Computed values

formula; system; theory; remark; result
SiN:H (amorphous, H content 20 at.%, model Si44N62H26); reaction Si-H + HBr → Si-Br + H2 of one molecule with one Si-H bond, one representative 1.47 Å bond, attacked Si coordinated by 1 H and 3 N, leaving H by 1 Si; r²SCAN+rVV10; the glass is a bond-switching model; "ZPE correction to the energy of the reactant complex (relative to the isolated molecule and pristine glass) 0.06 eV; vibrational zero-point term in the reaction energy (starting from the free molecule and the gas-free glass, ending with the by-product as free gas) -0.11 eV"
amorphous hydrogenated silicon carbonitride (a-SiCN:H) containing 39 at.% hydrogen (Si36N22C28H54 model); reaction Si-CH3 + H2O → Si-OH + CH4 of one molecule with one Si-CH3 bond, one representative reaction site, r(Si–C) = 1.87 Å, first shell of attacked Si: 1 H + 3 C, of leaving C: 3 H + 1 Si, at 105°, 113° and 114° from the C–Si bond; r²SCAN+rVV10; the glass is a bond-switching model; "ZPE correction to the energy of the reactant complex (relative to the isolated molecule and pristine glass) 0.07 eV; zero-point energy correction to the transition-state energy relative to the free gas and the empty glass -0.04 eV; vibrational zero-point term in the reaction energy (starting from the free molecule and the gas-free glass, ending with the by-product as free gas) 0.03 eV"